Simulation summary

reaction Ti(N(CH3)2)Cl* → TiCl* + N(CH3)2* on Si/Ti-terminated Ti5Si3(0001)
functional: RPBE//rev-vdW-DF2
remark: this method puts whole depositions too far uphill; the program warned about an electronic state
reaction energy (each species adsorbed separately): 0.17 eV

HfZrO4 (space group Pc), Sr on Hf's site, net spin 0 μB at charge 0 and 1 μB at charge -1
functional: DD-r2SCAN
remark: a lower electronic state was found; one charge is never the lowest (negative U); from an extrapolated curve; such barriers missed their lab check, and real ones can be far lower
Marcus capture barrier (electron capture at charge 0): 0.16 eV

hydroxylated monoclinic HfO2(-111) slab carrying 2.3 bridging and 2.3 terminal OH groups per square nanometer, band of the symmetric Mo-F stretch of F bonded to Mo (one mode per cell) at the reacting site after the step O-H* + MoF6 → O-MoF5* + HF, simulation cell of 1.3 nm²
functional: rev-vdW-DF2
remark: not checked against measurements; other bonds also changed, which the equation doesn't show; the product may have lower forms
infrared intensity (per cell, field normal to the surface): 67 km/mol

4H-SiC, Si–Si complex (Si_C–Si_C), ground-state structure at each charge state q
functional: HSE06
remark: not checked against measurements
change in formation energy at a hydrostatic volume change of -1.5% (charge 0): 674 meV
change in formation energy at a hydrostatic volume change of +1.5% (charge 0): -658 meV
change in formation energy at -2% biaxial strain in the (001) plane (charge 0): 1689 meV
change in formation energy at +2% biaxial strain in the (001) plane (charge 0): -1601 meV
change in formation energy at -1% strain under uniaxial stress along [100] in the most favourable orientation (charge 0): 323 meV
change in formation energy at +1% strain under uniaxial stress along [100] in the most favourable orientation (charge 0): -331 meV

gaseous Ge(OH)(dmamp), name: (1-dimethylamino-2-methyl-2-propoxo)(hydroxo)germanium
functional: binary-encounter-Bethe (BEB) theory on G0W0 levels//ωB97X-D3(BJ)
remark: not checked against measurements
electron energy at the peak of the ionization cross section: 76 eV

Ga3AlP4 (space group P-43m), Sr on Al's site, an ordered alloy
functional: HSE06
remark: not checked against measurements
zero phonon line (electron capture at charge 0): 1.62 eV
relaxation energy (electron capture at charge 0): 0.19 eV
mean phonon energy (electron capture at charge 0): 27 meV
classical barrier to nonradiative capture (electron capture at charge 0): 2.75 eV
emission peak if radiative (electron capture at charge 0): 1.44 eV
emission width at 300 K (electron capture at charge 0): 0.24 eV

uncovered (111) face of nickel, Cl atom (in Cl4Mo; bonded to Mo, and to 2 Ni of the surface; one of 2 alike) of the adsorbed product of the step MoCl5 → MoCl4* + Cl*, adsorbate coverage of 1.20 per nm²
functional: r2SCAN ΔSCF on r2SCAN+rVV10 geometries
remark: its lab check passed, but had no case like this; the product may have lower forms
core-level Cl 2p3/2 binding energy (from the Fermi level, calibrated to one measured line): 198.57 eV

HCN* → CH* + N* on Cl-precovered, Si-terminated NbSi2(10-12) (3.9 Cl/nm²), A = 1.53 nm²
functional: RPBE//rev-vdW-DF2
remark: not checked against measurements
reaction energy (each species adsorbed separately): -0.86 eV

chlorine-passivated (2×1) reconstruction of the germanium (001) surface, outside the reaction site, reaction Si3H8(g) → Si2H5* + SiH3* (dissociative adsorption) at the two atoms of one dimer (bare Ge and bare Ge), surface supercell of 2.56 nm²
functional: HSE06-D3(BJ)//r2SCAN+rVV10 with a ωB97M-V cluster correction
remark: r2SCAN+rVV10 missed its lab check on barriers; one fragment hasn't reached its own site; other bonds change too
reverse barrier: 0.18 eV

monoclinic Al7BN8 (space group Cm, #8), W interstitial (W_i), ordered phase of the alloy
functional: DD-RSH-CAM
remark: a lower state may be missing; spin-orbit coupling matters here, and is left out; less sure for a partly filled d or f shell; the carriers may be the host's own; a charge may not be stable; this method missed its lab check
transition level above valence band (-2/-3): 5.52 eV
transition level below conduction band (-2/-3): 0.37 eV

GaP (F-43m) with Mg on 3.12% of the Ga sites (7.7×10²⁰ cm⁻³), periodic array of neutral dopants, at the undoped r2SCAN lattice, no spin-orbit coupling
functional: HSE06 on r2SCAN geometries
remark: not checked against measurements
Fermi level below the valence band edge (undoped host with as many holes in rigid bands): 0.219 eV
density of states at the Fermi level (undoped host with as many holes in rigid bands): 5.4e+21 per eV per cm³

hexagonal TaN (space group P-6m2, #187), diffusion of interstitial Ar, resting configuration: Ar substituting for N, displaced N atom pushed off its site, minimum-diffusivity direction within the (001) plane
functional: PBEsol + harmonic transition-state theory on rescaled r2SCAN geometries and vibrations
remark: not checked against measurements; the small cell strains the interstitial, raising its energy; a lower, broken-up form of the interstitial isn't counted; the small cell strains the saddle, raising its energy; a lower path may have been missed; most of the impurity would be trapped at vacancies, so a measured diffusivity would be lower; reaching this path from the most stable site may cost more
log10 of the diffusivity in m²/s (100 °C): -43.9
log10 of the diffusivity in m²/s (400 °C): -27.4
log10 of the diffusivity in m²/s (800 °C): -19.7
activation energy of diffusion (Arrhenius slope at 400 °C): 2.75 eV
log10 of the diffusion prefactor D0 in m²/s (400 °C): -6.8

aqueous equilibrium [As(C2H4NO2)(OH)5]⁻ ⇌ [AsO3(C2H4NO2)]²⁻ + 2 H2O + H⁺, ligand, in any protonation state: glycinate
functional: r2SCAN-D4/SMD//B3LYP-D4 with 12 explicit outer waters
remark: the same calculation in ωB97M-V/SMD missed its lab check; the method's mean absolute error on like measurements is 2.6 log units
pKa at 25 °C: 6.2

amorphous SiOCN (hydrogen content 11 at.%, cell composition Si40O40N18C10H14), reaction Si-N + HBr → Si-Br + H-N of one molecule with one Si-N bond, single site selected for low ETS, d(Si–N) = 1.69 Å, attacked Si bonded to 2 O + 2 N, leaving N to 1 H + 2 Si at θ = 117°, 135° from this bond
functional: r2SCAN on r2SCAN+rVV10 geometries
remark: barely checked against measurements; the glass is a bond-switching model; probably about 0.2 eV too low, to judge by coupled cluster on molecules; the highest of 2 saddles; the attacked bond doesn't fully break
transition-state energy (relative to the free gas and the empty glass): 0.38 eV
activation barrier (from the molecule's lowest state beside the bond): 0.54 eV

(110) surface of tungsten with a 2×1 superstructure of oxygen in threefold hollows at half-monolayer coverage, surface W atom (bonded to O and 10 W, and to O and Ru of the adsorbate; 1.2 Å below the adsorbate-free surface's top heavy atom) beside reacted RuO4 (split into O2Ru (on W) and 2 × O (on W)), adsorbate coverage of 0.88 per nm²
functional: PBEsol ΔSCF on r2SCAN+rVV10 geometries
remark: its lab check passed, but had no case like this; other products may be lower
core-level W 4f7/2 binding energy (from the Fermi level, calibrated to one measured line): 31.58 eV
core-level W 4f7/2 binding-energy shift (relative to the substrate's own line): 0.19 eV

bare AlN(10-10), C atom (bonded to 3 H and C; one of 2 alike) of intact adsorbed acetylacetone (enol), coverage 1.08 per nm²
functional: PBEsol ΔSCF on r2SCAN+rVV10 geometries
remark: not checked against measurements; at best metastable, as a reacted form is lower
core-level C 1s binding-energy shift (relative to C bonded to 3 H and C in gaseous Hacac, a mean over 2 such atoms): -1.00 eV